hydroxylated m-HfO$_{2}$($\bar{1}$11) (2.3 terminal OH/nm², 2.3 bridging OH/nm²), reaction RuCp2 → Ru(C5H5)* + C5H5* (RuCp2 = bis(cyclopentadienyl)ruthenium), slab cell with a surface area of 1.31 nm² by rev-vdW-DF2//r²SCAN+rVV10 (remark: not checked against measurements) -> reaction energy before product desorption, relative to the separated reactants, with the surface annealed 1.03 eV
bare TiN(100) surface, reaction [C7H6O]* + Mo(CO)6 → [C7H6O]Mo(CO)5* + CO at a full inhibitor layer of benzaldehyde (bound by benzaldehyde → benzaldehyde*; 2.2 per nm²), slab cell with a surface area of 1.78 nm² by optB88-vdW//r²SCAN+rVV10 (remark: not checked against measurements; its electronic state is in doubt; other bonds change too) -> reaction energy from the separated reactants to the separated products 0.36 eV
clean ruthenium (0001) surface, reaction Hf(NMe2)4 → C8H23HfN4* + H* (by C-H scission; Hf(NMe2)4 = tetrakis(dimethylamido)hafnium) at a full inhibitor layer of (dimethylamino)dimethyl(octyl)silane (bound by SiMe2(nOct)(NMe2) → SiC12H28N* + ½ H2; 1.9 per nm²), less one molecule per cell,, slab cell with a surface area of 1.57 nm² by r²SCAN+rVV10 (remark: not checked against measurements; the inhibitors move aside, over an unknown barrier; the reference layer relaxed to a lower form) -> final-state energy with products adsorbed, relative to reactants at infinite separation -1.07 eV
bare Cu(110), reaction Ru(EtCp)2 → C14H17Ru* + H* (by C-H scission; Ru(EtCp)2 = bis(ethylcyclopentadienyl)ruthenium), 1.08 nm² cell by RPBE//r²SCAN+rVV10 (remark: not checked against measurements) -> final-state energy with products adsorbed, relative to reactants at infinite separation 1.29 eV
α-cristobalite SiO2(101) with 4.9 NH2 per nm², reaction N-H* + HfCp(NMe2)3 → N-Hf(NMe2)3* + CpH (HfCp(NMe2)3 = (cyclopentadienyl)tris(dimethylamido)hafnium), 1.63 nm² cell by ωB97M-V//r²SCAN+rVV10 (remark: not checked against measurements; the slab has a lower form; the surface is metastable, as it has a lower form) -> final-state energy with products adsorbed, relative to reactants at infinite separation -0.33 eV, reaction energy from the separated reactants to the separated products 0.14 eV, gaseous product desorption energy 0.48 eV
bare W(110), reaction Mo(cht)(CO)3 → Mo(cht)(CO)2* + CO* (Mo(cht)(CO)3 = tricarbonyl(cycloheptatriene)molybdenum) at a full inhibitor layer of butanal (bound by butanal → C4H7O* + ½ H2; 4.0 per nm²), less one molecule per cell,, 1.48 nm² cell by r²SCAN+rVV10 (remark: not checked against measurements; a spectator ligand has slipped on or left its metal; the inhibitors move aside, over an unknown barrier) -> final-state energy with products adsorbed, relative to reactants at infinite separation -3.33 eV